First-principles data

Crystal	Case	Theory	Remark	¹⁷O C_Q [MHz]	Quadrupolar asymmetry
InGaZnO4 in the amorphous phase	O atom (bonded to 1 In and 2 Ga; 2.91 Å from the defect) at an O vacancy (charge +2; the missing O was bonded to 2 In and 1 Ga; nearest metals In at 2.3 Å, Ga at 2.9 Å, In at 3.0 Å, Ga at 3.7 Å and Ga at 3.8 Å)	r²SCAN	such values missed their lab check; a learned potential made the glass	6.03	0.18